Compound & Method & Remark & Spread (1σ) of the 0/-2 defect transition level over sites [eV] & Spread (1σ) of the 0/-1 defect transition level over sites [eV] & Spread (1σ) of the -1/-2 defect transition level over sites [eV] & Standard deviation over sites of the (0/-2) transition level above the valence band maximum [eV] & Standard deviation over sites of the (0/-1) transition level above the valence band maximum [eV] & Standard deviation over sites of the (-1/-2) transition level above the valence band maximum [eV] \\
\hline
oxygen interstitial in low-density a-InGaZnO$_{4}$ with a density of 5.53 g cm⁻³ & HSE06 (relaxed in HSE06) & a learned potential made the glass; not checked against measurements, and a related check on crystals missed & 0.26 & 0.43 & 0.25 & 0.33 & 0.48 & 0.33 \\